* Al2O3 in Pm: r²SCAN percentage of total facet area from the dominant form in the equilibrium morphology 54 %
* CsHf20C16Sb8 in P-3m1: r2SCAN+rVV10 Wulff-averaged surface energy 0.54 J/m2, percentage of total facet area from the dominant form in the equilibrium morphology 75 %, equilibrium crystal shape (ECS) flatness 6.3, elongation of the equilibrium morphology 1, sphericity (Wulff construction) 0.54, 5 nm particle formation energy -0.824 eV per atom
* LaAl₂N₃ in Cmc2₁, neutral nitrogen vacancy defect: r²SCAN net moment change per monovacancy (ΔM_vac) 0.35 μ_B
* RbBaTa₂Nb₃O₉ in P4mm: r²SCAN modulus of rigidity (G) 122 GPa, E-modulus 303 GPa